We ran r2SCAN meta-GGA on Li3CuTiSe4 (space group P-42m) (temperature: 600, doping: 21) and found that its m*_cond (n-type, n = 10²¹ cm⁻³, T = 600 K) is 2.27 mₑ, its Nv*K* (n-type, n = 10²¹ cm⁻³, T = 600 K) is 1.1, its maximum n-type power factor along the best axis at 600 K (τ = 10 fs) is 22.8 μW/(cm K²), its hole conductivity effective mass at p = 10²¹ cm⁻³ and 600 K is 2.19 mₑ, its Fermi surface complexity factor at a hole concentration of 10²¹ cm⁻³ and 600 K is 1.3 and its doping-optimized p-type power factor along the most favorable axis at 600 K for a 10 fs scattering time is 32.0 μW/(cm K²).
We ran r2SCAN meta-GGA on In2HfCl6 (space group Fm-3m) (temperature: 600, doping: 21) and found that its m*_cond (n-type, n = 10²¹ cm⁻³, T = 600 K) is 2.38 mₑ, its Nv*K* (n-type, n = 10²¹ cm⁻³, T = 600 K) is 2.7, its maximum n-type power factor along the best axis at 600 K (τ = 10 fs) is 45.4 μW/(cm K²), its hole conductivity effective mass at p = 10²¹ cm⁻³ and 600 K is 1.16 mₑ, its Fermi surface complexity factor at a hole concentration of 10²¹ cm⁻³ and 600 K is 2.0 and its doping-optimized p-type power factor along the most favorable axis at 600 K for a 10 fs scattering time is 29.7 μW/(cm K²).
When K2CuP (space group Cmcm) (temperature: 600, doping: 21) is calculated with r2SCAN meta-GGA, the m*_cond (n-type, n = 10²¹ cm⁻³, T = 600 K) is 0.71 mₑ, the Nv*K* (n-type, n = 10²¹ cm⁻³, T = 600 K) is 1.5, the maximum n-type power factor along the best axis at 600 K (τ = 10 fs) is 24.8 μW/(cm K²), the hole conductivity effective mass at p = 10²¹ cm⁻³ and 600 K is 4.92 mₑ, the Fermi surface complexity factor at a hole concentration of 10²¹ cm⁻³ and 600 K is 0.8 and the doping-optimized p-type power factor along the most favorable axis at 600 K for a 10 fs scattering time is 50.8 μW/(cm K²).
We ran r2SCAN meta-GGA on Ba2ZnCl6 (space group Fm-3m) (temperature: 600, doping: 21) and found that its m*_cond (n-type, n = 10²¹ cm⁻³, T = 600 K) is 0.61 mₑ, its Nv*K* (n-type, n = 10²¹ cm⁻³, T = 600 K) is 1.6, its maximum n-type power factor along the best axis at 600 K (τ = 10 fs) is 16.2 μW/(cm K²), its hole conductivity effective mass at p = 10²¹ cm⁻³ and 600 K is 2.64 mₑ, its Fermi surface complexity factor at a hole concentration of 10²¹ cm⁻³ and 600 K is 2.0 and its doping-optimized p-type power factor along the most favorable axis at 600 K for a 10 fs scattering time is 36.0 μW/(cm K²).